[GGA-PBEsol] La2MnPt3Si4 (P-4m2): average volume per atom = 17.7 A^3/atom
[GGA-PBEsol] InMg3Zn (C2/m), (001) face, film thickness 9.3 Å: mean NN distance = 2.777 angstrom, extent of the slab's atomic coordinates along the surface normal = 7.841 angstrom, minimum nearest-neighbour distance = 2.484 angstrom
[MACE-MPA-0 (machine-learned potential)] ordered Ba0.25Sr0.75PdTe (C2): average volume per atom = 28.9 A^3/atom
[r²SCAN50] Al2GeO9Ti2 (C2/m), phosphorus at the oxygen position (site 3 of 7), 1 out of 18 (remark: doubtful): calculated largest Eg near the Fermi energy = 1.224 eV, calculated electronic gap between occupied and empty levels = 0.000 eV, cell spin magnetic moment = 0.333 μ_B, maximum site-projected spin moment = 0.188 μ_B
[HSE03+SOC] LaScPd2Ga2 (P-3m1), (10-10) surface, 3.8 Å film (remark: doubtful: it includes the strain energy of another functional's geometry): specific surface energy = 1.47 J/m^2
[r²SCAN+D3(BJ)+SOC] Mg9Sr3Zn2 (Immm), neutral magnesium-on-zinc antisite, 42 atoms per supercell, pure elements as reference (remark: doubtful: it includes the strain energy of another functional's geometry): ΔEf = 0.21 eV
[WC] AgF8GaNi2 (Cmmm), (010) face, film thickness 10.1 Å (remark: doubtful: it includes the strain energy of another functional's geometry): specific surface energy = 0.45 J/m^2
[r²SCAN+SOC] Ag2BaIn2 (P4/nmm), (100) face, film thickness 9.5 Å: DOS near EF (about ±0.2 eV) = 0.726 states/eV per atom
[HSE06+D3(BJ)] ordered PtS1.25Te0.75 (Pm), 2D form, 1 ML (remark: doubtful): CBM depth below vacuum = 4.16 eV
[TASK] beta-MgMoO4, zirconium at the molybdenum position (site 1 of 2), 1 out of 4: cell spin magnetic moment = 2 μ_B, maximum site-projected spin moment = 0.734 μ_B
[r2SCAN meta-GGA] Cu3PS2Se2 (Fmm2): average volume per atom = 18.7 A^3/atom
[GGA-PBEsol] Al4Ge2LaNi (R-3m), neutral germanium monovacancy, 32 atoms per supercell, pure elements as reference: ΔEf = 2.04 eV
[r²SCAN+rVV10] Sc2ZrCo3 (P-3m1), neutral Co-on-Zr antisite, 36-atom cell: DOS near EF (about ±0.4 eV) = 0.415 states/eV per atom, spin polarization near the Fermi level = 29.71 %, cell spin magnetic moment = 12.75 μ_B, maximum site-projected spin moment = 2.206 μ_B
[r2SCAN meta-GGA] ordered In0.75Ga0.25P0.75As0.25 (Amm2), zinc at the gallium position, 1 out of 4: lattice parameter a = 4.131 angstrom, unit-cell edge length b = 8.263 angstrom, c = 11.68 angstrom, average distance from the impurity site to the 4 nearest atoms = 2.437 angstrom, volume change per atom = -0.216 %
[GGA-PBEsol] Sb3Y5 (P6_3/mcm), neutral yttrium monovacancy (15-fold site), 32-atom supercell, Sb-rich conditions: ΔEf = 0.86 eV
[HSE06 hybrid DFT] ordered CaPt2Ga1.5Al0.5 (P-4m2): DOS near EF (about ±0.4 eV) = 0.343 states/eV per atom